First-principles data

Q: What does r2SCAN+rVV10 give for HfI4 adsorbed on a full inhibitor layer of butanal (bound by butanal → C4H7O* + ½ H2; 3.8 per nm²), less one molecule per cell, on bare Ru(0001) (1.57 nm² cell) (remark: not checked against measurements)?
A: The molecular adsorption energy, E(surface + molecule) − E(surface) − E(molecule) is -2.57 eV.

Q: What does optB88-vdW//r2SCAN+rVV10 give for trimethylaluminium adsorbed on a full inhibitor layer of bis(dimethylamino)dimethylsilane (bound by SiMe2(NMe2)2 + H* → SiC4H12N* + C2H7N; 2.1 per nm²) on amorphous SiO2 film surface with an areal OH density of 4.1/nm² (1.45 nm² cell) (remark: not checked against measurements; one patch of a glass that a learned potential made; the slab has a lower form)?
A: The molecular adsorption energy, E(surface + molecule) − E(surface) − E(molecule) is -1.26 eV.

Task: estimate the HSE06-D3(BJ)//r2SCAN+rVV10 result for tricarbonyl(trimethylenemethane)ruthenium adsorbed on a full inhibitor layer of acetylacetone (enol) (bound by Hacac + OH* → C5H7O2* + H2O; 3.1 per nm²) on amorphous Ta2O5 with 4.7 OH per nm² (1.27 nm² cell) (remark: not checked against measurements; one patch of a glass that a learned potential made; the slab has a lower form).
Answer: molecular adsorption energy, E(surface + molecule) − E(surface) − E(molecule) -0.74 eV

Task: estimate the r2SCAN+rVV10 result for MoO2Cl2 adsorbed on a full inhibitor layer of trimethylamine (bound by NMe3 → C3H8N* + ½ H2; 3.3 per nm²) on clean (110) surface of molybdenum (1.54 nm² cell) (remark: not checked against measurements).
Answer: molecular adsorption energy, E(surface + molecule) − E(surface) − E(molecule) -4.81 eV

Task: estimate the ωB97M-V//r2SCAN+rVV10 result for tricarbonyl(1,3-cyclohexadiene)ruthenium adsorbed on amorphous Al2O3 film surface with an areal OH density of 7.2/nm² (1.11 nm² cell) (remark: not checked against measurements; one patch of a glass that a learned potential made; the slab has a lower form).
Answer: molecular adsorption energy, E(surface + molecule) − E(surface) − E(molecule) -0.96 eV

Q: What does rev-vdW-DF2//r2SCAN+rVV10 give for HfCl4 adsorbed on a full inhibitor layer of CF3COOH (bound by CF3COOH → C2O2F3* + ½ H2; 6.1 per nm²) on clean (111) surface of copper (1.48 nm² cell) (remark: not checked against measurements)?
A: The molecular adsorption energy, E(surface + molecule) − E(surface) − E(molecule) is -0.29 eV.

Q: What does optB88-vdW//r2SCAN+rVV10 give for dicarbonyl(methylcyclopentadienyl)(nitrosyl)molybdenum adsorbed on a full inhibitor layer of acetic acid (bound by AcOH → C2H3O2* + ½ H2; 7.4 per nm²) on bare W(110) (1.48 nm² cell) (remark: not checked against measurements)?
A: The molecular adsorption energy, E(surface + molecule) − E(surface) − E(molecule) is -0.65 eV.

Task: estimate the r2SCAN+rVV10 result for HfCl4 adsorbed on a full inhibitor layer of (dimethylamino)trimethylsilane (bound by SiMe3(NMe2) + H* → SiC3H9* + C2H7N; 3.0 per nm²), less one molecule per cell, on hydroxylated m-ZrO2(-111) with 4.5 bridging OH/nm² (1.33 nm² cell) (remark: not checked against measurements; includes a rearrangement of the surface).
Answer: molecular adsorption energy, E(surface + molecule) − E(surface) − E(molecule) -2.27 eV

Task: estimate the HSE06-D3(BJ)//r2SCAN+rVV10 result for Hf(NO3)4 adsorbed on H/Si(100)-(2×1) at one H per dimer atom (1.18 nm² cell) (remark: not checked against measurements; a lower, reacted state exists).
Answer: molecular adsorption energy, E(surface + molecule) − E(surface) − E(molecule) -0.57 eV

Q: What does optB88-vdW//r2SCAN+rVV10 give for H2 adsorbed on TiN(111), with a full layer of O in the places of the next N, and H on one O in three, carrying the product of Mo(CO)6 → Mo(CO)5* + CO (0.93 nm² cell) (remark: not checked against measurements; the precursor's own reaction is doubtful)?
A: The molecular adsorption energy, E(surface + molecule) − E(surface) − E(molecule) is -0.14 eV.

Task: estimate the r2SCAN+rVV10 result for bis(cyclopentadienyl)dihydridomolybdenum adsorbed on bare C54-TiSi2(001) (1.57 nm² cell) (remark: not checked against measurements; the adsorbed molecule has a nearly broken bond; the slab has a lower form).
Answer: molecular adsorption energy, E(surface + molecule) − E(surface) − E(molecule) -2.21 eV

Task: estimate the rev-vdW-DF2//r2SCAN+rVV10 result for MoO2Cl2 adsorbed on amorphous InGaZnO4 with 6.9 OH per nm² (1.16 nm² cell) (remark: not checked against measurements; one patch of a glass that a learned potential made; the adsorbed molecule has a nearly broken bond; the slab has a lower form).
Answer: molecular adsorption energy, E(surface + molecule) − E(surface) − E(molecule) -1.61 eV

Task: estimate the optB88-vdW//r2SCAN+rVV10 result for aniline adsorbed on aminated monoclinic HfO2(001), with 3.8 bridging NH2 and 3.8 bridging OH per nm² (1.06 nm² cell) (remark: not checked against measurements; the slab has a lower form).
Answer: molecular adsorption energy, E(surface + molecule) − E(surface) − E(molecule) -0.99 eV

Task: estimate the rev-vdW-DF2//r2SCAN+rVV10 result for tetrakis(dimethylamido)hafnium adsorbed on a full inhibitor layer of acetic acid (bound by AcOH + OH* → C2H3O2* + H2O; 4.1 per nm²) on amorphous MoO3 with 4.1 OH per nm² (a model of molybdenum's native oxide) (1.46 nm² cell) (remark: not checked against measurements; a structure isn't fully relaxed; includes a rearrangement of the surface; one patch of a glass that a learned potential made; the reference layer relaxed to a lower form).
Answer: molecular adsorption energy, E(surface + molecule) − E(surface) − E(molecule) -1.08 eV